{"compound": "Gd3NbO7", "space_group": "C2221", "method": "r2SCAN meta-GGA", "net spin moment [μB per atom]": 0.00}
{"compound": "HfTi5Fe6", "space_group": "Cmmm", "method": "r2SCAN meta-GGA", "net spin moment [μB per atom]": 0.00}
{"compound": "Y10CoZn3", "space_group": "P63/mmc", "method": "r2SCAN meta-GGA", "net spin moment [μB per atom]": 0.00}
{"compound": "C11H12Cl4CuN2", "space_group": "C2/c", "method": "r²SCAN+rVV10", "net spin moment [μB per atom]": 0.03}
{"compound": "Rb2CrCl4F2", "space_group": "Fmmm", "method": "r²SCAN+U+rVV10", "net spin moment [μB per atom]": 0.00}
{"compound": "AgMg2WO6", "space_group": "P21/c", "method": "r2SCAN meta-GGA", "net spin moment [μB per atom]": 0.00}
{"compound": "Rb4MnS4", "space_group": "P42/nmc", "method": "r²SCAN+rVV10", "net spin moment [μB per atom]": 0.33}
{"compound": "La2Cu2O5", "space_group": "P42/m", "method": "r2SCAN meta-GGA", "net spin moment [μB per atom]": 0.00}